Crystal & Symmetry & System & Theory & Remark & Result & observed \\
\hline
ZnZr$_2$Si & P4/mmm, #123 & - & r2SCAN & - & D$_{calc}$ 6.371 g/cm³; avg. NN distance r$_{NN}$ 2.880 Å; lattice parameter along the a axis 3.010 Å; lattice parameter c 7.937 Å; average Si-site bond length (12 nearest neighbors) 2.903 Å & - \\
V3Te2 & I4/mmm & - & vdW-DF3-opt2 & doubtful: it includes the strain energy of another functional's geometry & enthalpy of formation -0.2 eV/atom & - \\
Ti$_3$MoC$_4$ & I4/mmm, #139 & - & PBEsol & - & intrinsic resistivity at 300 K 30 μΩ-cm & - \\
Ga$_2$MgSe$_3$Te & P1, #1 & - & PBEsol & - & enthalpy of formation -0.7 eV/atom & - \\
Bi$_2$ZrCa & R$\bar{3}$m, #166 & uniaxial strain ∥ [1$\bar{1}$00]: -1.2% & HSE06 & - & density of states N(E) averaged over approximately E$_F$ ± 0.2 eV 0.188 states/eV per atom; mean magnitude of the group velocity on the Fermi surface 6.432 10⁵ m/s; energy relative to the unstrained structure 0.759 meV/atom; uniaxial normal stress (compression negative) -0.677 GPa & - \\
2H-MoTe$_2$ & P6$_3$/mmc, #194 & at 2 gigapascals & HSE06 & - & computed E$_{gap}$ 1.0 eV & MoTe2 (P63/mmc) at ambient pressure: band gap 1.0 eV (indirect, bulk) \\
W$_3$TaHf$_4$Si$_4$ & I$\bar{4}$2m, #121 & -2.25% (001) biaxial strain & PBEsol & - & energy relative to the unstrained structure 23.34 meV/atom; average in-plane normal stress (+ tensile, − compressive) -10.58 GPa & - \\
AlInPAs & P3m1, #156 & uniaxial strain ∥ [1$\bar{1}$00]: -3% & r2SCAN & - & mean strain normal to the load axis 0.784 % & - \\